Calculated properties

r²SCAN+rVV10//rev-vdW-DF2 run on the reaction Hf(Cp)* → Hf* + (Cp)* on Si-terminated HfSi(210) (axes b < c < a) (remark: this method puts whole depositions too far uphill) finished: ΔE_rxn (species adsorbed separately) = 1.83 eV
RPBE//rev-vdW-DF2 run on reaction Zr(N(CH3)2)(Cp)* → Zr(N(CH3)2)* + (Cp)* on Al-terminated D023-ZrAl3(110) (remark: this method puts whole depositions too far uphill) finished: ΔE_rxn (species adsorbed separately) = 1.18 eV